DFT results

[HSE06+D3] ZrS2I2 (C2/m), sheet, 2 layers: cleavage energy = 0.14 J/m²
[TPSS] Al2In4P3SbAs2 (No. 146) (remark: doubtful: it includes the strain energy of another functional's geometry): energy of formation = -0.23 eV per atom
[DFT-r2SCAN] Hf2ZnC (R-3m), (11-20) surface, 4.9 Å film: surface energy = 2.46 J/m²
[optB88-vdW] NbO2(010) surface (No. 2), 8.6 Å film (remark: doubtful: it includes the strain energy of another functional's geometry): surface energy = 1.07 J/m²
[HISS] Zr3Ti2S10 (C2/m), sheet, 1 layer: ionization potential = 7.26 eV
[DFT (LDA)] Ge2Si5 (No. 8), neutral germanium vacancy defect (Vac_Ge) (site 2 of 4), 42-atom cell: calculated gap between filled and empty levels = 0.000 eV
[WC+SOC] Al3Sc2Ge2 (No. 12): density of states within about 0.4 eV of the Fermi level = 0.318 states/eV per atom
[DFT-r2SCAN] AsP3 (No. 146): lattice constant a = 7.917 Å, lattice constant c = 4.564 Å
[r2SCAN+rVV10] delafossite CuGaO2 (R-3m), Mo substituting for Cu, 25% Mo (remark: doubtful: the result may have an error that comes from the set-up or the analysis): largest spin moment on one atom = 2.397 μB
[DFT-PBEsol] ordered Ta1.5Nb2.5N3 (No. 38): longitudinal speed of sound in a polycrystal = 6.816 km/s, transverse speed of sound in a polycrystal = 3.709 km/s, elastic Debye temperature = 543.5 K
[DFT-r2SCAN] AlMg2Ca3 (No. 65), neutral calcium vacancy defect (Vac_Ca) (next to 3 Al, 6 Ca and 5 Mg), 36-atom cell: density of states within about 0.4 eV of the Fermi level = 0.673 states/eV per atom
[DFT-PBEsol] CrMgRbBr6 (No. 149): lowest optical phonon at the zone centre (negative if imaginary) = 42.03 cm⁻¹
[DFT-HSE06] Cu2SiS3(010) surface (No. 43), 11.0 Å film: ionization potential = 6.02 eV
[DFT-PBEsol] Cd3PbS4 (No. 8): hole mass (harmonic mean over directions) = 0.767 m_e
[DFT (LDA)] BiCa2Sb(11-20) surface (No. 160), 4.9 Å film: calculated band gap = 0.20 eV
[DFT-r2SCAN] GaZnRhIr(110) surface (No. 216), 8.5 Å film: work function = 4.83 eV